Calculations on Ca on Al's site next to Hf on Al's site in wurtzite AlN (space group P63mc) (charge +1, spin 1/2, about C1 symmetry, nucleus: Ca with 5 N at 2.16 to 2.76 Å, part of the defect, 2.19 Å from the atom with the most spin) with HSE (remark: the isotropic part lacks core polarization) yield a principal ⁴³Ca hyperfine coupling smallest in magnitude of -8.92 MHz, an intermediate-magnitude principal value of the ⁴³Ca hyperfine tensor of -9.10 MHz and a largest principal ⁴³Ca hyperfine interaction constant by absolute value of -35.8 MHz. Calculations on Pd on the Mg site in periclase (MgO) (net spin 1 μB at charge -1 and 0 μB at charge -2) with DD-r²SCAN + one-dimensional multiphonon theory with HSE06 coupling (remark: depends on where the coupling is taken; such values missed their lab check badly, and real capture can be far faster) yield a direct multiphonon electron capture cross-section at 300 K, charge state -1 of 1.9e-17 cm². With HSE, we obtain for an O vacancy with added H and Cl near the interface of Si4O5N2 on Si(001) (0.3 Å into the amorphous Si4O5N2 from interface 1) (remark: one site in one model; one charge is only metastable; its depth differs with its charge; this method missed its lab check) a defect level (+2/0) above EV of silicon of -0.80 eV and a defect level (+1/0) above EV of silicon of -1.25 eV. Calculations on Zr on S's site in free-standing monolayer 2H-WS2 with rev-vdW-DF2 yield a favoured charge state q for EF in the middle of the gap of 0.00 e. With RPBE//r²SCAN+rVV10, we obtain for the etch step (*N)ZrF3 + HF(g) → *NH + ZrF4(g) (HF breaking the last Zr-N back bond; once the site has reacted with 2 HF; Zr in place of the reacting Si atom; the site also has a dative bond to *NH2) on β-phase Si3N4 (0001) surface functionalized with NH2 at 6.0 groups/nm² and NH at 6.0 groups/nm² (1.50 nm² cell) (remark: r2SCAN+rVV10 missed its lab check on barriers) an Ea (from the adsorbed state) of 1.12 eV and an overall energy barrier (largest increase from any state to a subsequent one, including desorption) of 1.12 eV. With r²SCAN+rVV10, we obtain for the band of the O-H stretch of weakly hydrogen-bonded OH bonded to Hf and Si (one mode per cell) at the reacting site after the step Ta-O-H* + HfCl4 → Ta-O-HfCl3* + HCl (earlier: TaCl5 binds at O-H and loses Cl as HCl, then H2O replaces the grafted group's Cl with OH, releasing HCl (four times)) on OH-terminated α-cristobalite SiO2(101) with 4.9 single Si-OH groups per nm² (1.6 nm² cell) (remark: such values missed their lab check in r2SCAN+rVV10; the product may have lower forms; rough for a hydrogen-bonded group) a ν_anh (Morse estimate) of 3362 cm⁻¹. Calculations on an O atom (bonded to 1 In, 1 Ga and 1 Zn; 3.06 Å from the defect) at an O vacancy holding one H (charge +1; as H on metal; the missing O was bonded to 2 In and 1 Ga; nearest metals Ga at 1.9 Å, In at 2.3 Å, In at 2.3 Å, Zn at 3.0 Å and In at 3.7 Å) in a-InGaZnO (In:Ga:Zn = 1:2:1) with HSE06 on r²SCAN geometries (remark: such values missed their lab check; a learned potential made the glass) yield a nuclear quadrupole coupling constant C_Q of ¹⁷O of 5.41 MHz. With optB88-vdW//rev-vdW-DF2, we obtain for the reaction N2O* → N2* + O* on Rh(111) precovered with 1.9 acac per nm² (1.57 nm² cell, acac: acetylacetonate) (remark: not checked against measurements) a surface reaction energy ΔE, each adsorbate in its own cell of -2.53 eV. With r²SCAN+rVV10, we obtain for zinc blende Al0.75Sc0.25N with Mg on 4.17% of the cation sites and Si on 4.17% of the cation sites (stress-free, one quasi-random Al32Sc12Si2Mg2N48 cell) a volume per cation of 22.68 Å^3. With BEEF-vdW on rev-vdW-DF2 geometries, we obtain for an ordered monolayer of the alcohol C8H18O (R-OH → RO* + ½ H2, R = octyl) on adsorbate-free Cu(100) surface (5.26 molecules per nm², 2 per cell) (remark: not checked against measurements) a per-molecule reaction energy ΔEr (from the uncoated surface and gaseous reactant, ΔEr < 0 favorable) of -0.48 eV and a φ (uncoated substrate) of 4.73 eV. With LAK on r²SCAN geometries, we obtain for an O atom (bonded to 1 Ga and 3 Zn; 3.14 Å from the defect) at an O vacancy (charge +2; the missing O was bonded to 1 In, 1 Ga and 1 Zn; nearest metals Ga at 1.8 Å, Zn at 2.1 Å, In at 2.4 Å, Zn at 3.3 Å and In at 3.4 Å) in a-InGaZnO (In:Ga:Zn = 5:1:3) (remark: such values missed their lab check; a learned potential made the glass) a nuclear quadrupole coupling constant C_Q of ¹⁷O of -3.36 MHz. Calculations on a defect pair of an O vacancy and La on the Zr site in HfZrO4 (space group Pc) (polar orthorhombic phase, Hf and Zr in alternate (001) planes, charge -3, on the O site with 2 Zr at 2.04 to 2.16 Å and 1 Hf at 2.13 Å) with r²SCAN (remark: the vacancy's electrons may be shared out unevenly) yield a Bader charge on a single O atom at 3.5 Å from the defect centre of -1.38 e, a Bader charge on a single O atom at 3.6 Å from the defect centre of -1.35 e and a Bader charge on a single Zr atom at 4.0 Å from the defect centre of 2.53 e. With PBEsol on HSE06 geometries, we obtain for Zr on La's site next to a vacancy of O in hexagonal La2O3 (space group P-3m1) (charge -2, spin 3/2, on the O site with 4 La at a mean 2.39 Å, about C3v symmetry, nucleus: La with 7 O at 2.36 to 2.79 Å, 3.7 Å from the atom with the most spin) a spin-up minus spin-down electron count in the atom's Voronoi cell of 0.150 electrons. Calculations on aluminum interfacial diffusion at the coincidence-lattice interface of Mo(110) against Ti-terminated TiN(111) (matched at 14:13 surface cells, rotated by 0.8°, TiN strained by 0.2% and -2.7%) with GGA-PBEsol (remark: the same calculation in r2SCAN missed its lab check; an idealized interface) yield a diffusion barrier of the Al_MoV_Mo pair along [-111] of 1.39 eV and a diffusion barrier of the Al_MoV_Mo pair along [1-12] of 1.39 eV. Calculations on the etch step (*Ge)GeF3 → *GeF + GeF2(g) (GeF2 leaving; once the site has reacted with 2 HF) on (2×1) Ge(100) with one hydrogen atom chemisorbed on each atom of the surface dimers (1.28 nm² cell) with r²SCAN+rVV10 (remark: its k-points omit Γ, so the gap may be too wide; may include the relief of strain in an etched pit) yield an E_HOMO − E_vac of the slab (after the step, any gaseous product desorbed) of -5.10 eV and an E_LUMO of the reacted slab (E_vac = 0, any gas product removed) of -3.57 eV. Calculations on BaTiO3 in the perovskite structure with 1 La and 1 N substituting for Ba and O, respectively, per 8 f.u. (lowest arrangement found, stress-free, space group Cm, pseudocubic axes a ≤ b ≤ c, single domain at 0 K and fixed strain) with LDA (remark: the same calculation in r2SCAN+rVV10 missed its lab check; seems to include a switch that may be irreversible; the cell is polar, so this may be a frozen ferroelectric's response) yield a ΔD/(ε0 ΔE) along b between E = ±1 MV/cm of 223, a polarization change ΔP along b under a field of 1 MV/cm applied in the stiffer sense of 8.90 μC/cm2, an energy-storage density W at E = 1 MV/cm (E ∥ b, stiffer polarity) of 3.88 J/cm³, a change in polarization on applying 1 MV/cm along the softer of the ±b directions of 30.42 μC/cm2 and a charged energy density for a b-axis field of 1 MV/cm with the dielectrically softer polarity of 8.59 J/cm³.